Computed values

compound & symmetry & case & functional & result & measured \\
\hline
Pb$_{3}$GeO$_{8}$ & R$\bar{3}$ & - & PBEsol & minimum optical phonon frequency ω$_{min}$ at the Γ point (imaginary modes negative) 22.77 1/cm & - \\
CsCl-type PdAl & - & +2.4% biaxial strain in the (001) plane, other dimensions held & HSE06 & minimum optical phonon frequency ω$_{min}$ at the Γ point (imaginary modes negative) 198.5 1/cm & - \\
carborundum & Imm2 & at 15 GPa & PBEsol & minimum optical phonon frequency ω$_{min}$ at the Γ point (imaginary modes negative) 218.9 1/cm; mean phonon thermal conductivity κ$_{ph}$ at a temperature of 300 K 260.0 W m-1 K-1; mean κ$_{lat}$ of the monoisotopic crystal at T = 300 K 283.3 W m-1 K-1 & SiC (phase not stated) at ambient pressure: thermal conductivity 4.9 W/(cm K) (approximate) \\
thorium osmium hydride (ThOsH$_{6}$) & R$\bar{3}$m & at 4 GPa & PBEsol0 & minimum optical phonon frequency ω$_{min}$ at the Γ point (imaginary modes negative) 77.90 1/cm & - \\
InAl3S4 & P63mc & - & r²SCAN+D3(BJ) & minimum optical phonon frequency ω$_{min}$ at the Γ point (imaginary modes negative) 14.75 1/cm & - \\
ordered Tl$_{2}$Sb$_{0.5}$P$_{0.5}$Bi & I$\bar{4}$ & - & MACE-MPA-0 (machine-learned potential) & minimum optical phonon frequency ω$_{min}$ at the Γ point (imaginary modes negative) 15.51 1/cm & - \\
HfSnO4 & Cmmm & - & PBEsol & minimum optical phonon frequency ω$_{min}$ at the Γ point (imaginary modes negative) 119.2 1/cm; mean phonon thermal conductivity κ$_{ph}$ at a temperature of 300 K 30.20 W m-1 K-1; mean κ$_{lat}$ of the monoisotopic crystal at T = 300 K 30.75 W m-1 K-1 & - \\
AlIn$_{3}$NP$_{3}$ & Cm & +3.6% shear strain between [100] and [010] & optPBE-vdW & minimum optical phonon frequency ω$_{min}$ at the Γ point (imaginary modes negative) 53.04 1/cm & - \\
intermetallic Nb$_{4}$Au & I4/m & - & PET-OMAD-S (machine-learned potential) & minimum optical phonon frequency ω$_{min}$ at the Γ point (imaginary modes negative) 101.3 1/cm & - \\
intermetallic SrPt$_{3}$Al$_{2}$ & P6/mmm & - & r²SCAN & minimum optical phonon frequency ω$_{min}$ at the Γ point (imaginary modes negative) 50.30 1/cm & - \\
manganese gallium germanide (MnGaGe) & P4/nmm & +0.75% shear strain between [110] and [001] & r²SCAN & minimum optical phonon frequency ω$_{min}$ at the Γ point (imaginary modes negative) 92.41 1/cm & - \\
Al$_{3}$BN$_{2}$P$_{2}$ & P$\bar{4}$m2 & +2.4% biaxial strain in the (001) plane & HSE06 & minimum optical phonon frequency ω$_{min}$ at the Γ point (imaginary modes negative) 188.3 1/cm & - \\